Simulation summary

An O atom (neighbours Zn at 1.91 Å (which has 4 O), In at 2.10 Å (5 O), Zn at 2.14 Å (5 O), In at 2.31 Å (5 O)) in a-InGaZnO$_{4}$ (cooling rate 270 K/ps) (melt-quench model no. 7, without defects, 1 eV smearing, energy calibration from the experimental ZnO peak position) was studied in r²SCAN with half a core hole (remark: such values missed their lab check; a learned potential made the glass), where its rising-edge energy at 0.25 Mb in the O K-edge absorption spectrum equals 531.03 eV, its center of mass of the O K-edge XAS spectrum between 528 and 548 eV equals 538.70 eV, its oxygen K-edge absorption peak energy (1st of 2 peaks) equals 535.7 eV and its O K-edge absorption peak energy (2nd of 2 peaks) equals 538.4 eV.